{"compound": "Pt4AuCu", "space_group": "P4/mmm", "system": "(110)-oriented surface, 7.8 Å slab", "method": "EAM (force field)", "surface formation energy [J m-2]": 2.0}
{"compound": "ordered AlP0.5As0.25Sb0.25", "space_group": "P3m1", "system": "(11-20)-oriented surface, 6.0 Å slab", "method": "MACE-MPA-0 (machine-learned potential)", "surface formation energy [J m-2]": 0.6}
{"compound": "Ta2WMo3N4", "space_group": "P4mm", "system": "(110) surface, 8.5 Å film", "method": "HSEsol", "remark": "doubtful: it includes the strain energy of another functional's geometry", "surface formation energy [J m-2]": 2.5}
{"compound": "BaCu2Si", "space_group": "P63/mmc", "system": "(10-10) surface, 10.7 Å film", "method": "r2SCAN", "surface formation energy [J m-2]": 1.1}
{"compound": "CaPt3P", "space_group": "I4mm", "system": "(100) surface, 4.0 Å film", "method": "r2SCAN", "surface formation energy [J m-2]": 1.2}
{"compound": "ordered ZnSe0.2Te0.8", "space_group": "Cm", "system": "(010)-oriented surface, 4.2 Å slab", "method": "PBEsol", "surface formation energy [J m-2]": 0.3}
{"compound": "ScNbP", "space_group": "Pnma", "system": "(110)-oriented surface, 9.4 Å slab", "method": "r2SCAN", "remark": "doubtful: it includes the strain energy of another functional's geometry", "surface formation energy [J m-2]": 2.0}
{"compound": "CaIrB", "space_group": "C2/m", "system": "(100)-oriented surface, 7.0 Å slab", "method": "r2SCAN", "surface formation energy [J m-2]": 2.0}